The (310) surface of AsF5 (space group I4/m) was studied in r2SCAN+rVV10, where its surface energy γ equals 0.14 J/m^2.